We ran PBE0@PBE on Ge1 N4 Si2 in #74 (uniaxial [100] strain of +2.4%) and found that its theoretical VBM–CBM gap is 3.7 eV. When unstrained HgSe (F-43m) is measured, the band gap is 0.0 eV (zero-gap material). We ran DFT (r2SCAN) on zinc-blende HgSe in F-43m (+2.4% biaxial strain in the (001) plane) and found that its theoretical VBM–CBM gap is 0.0 eV.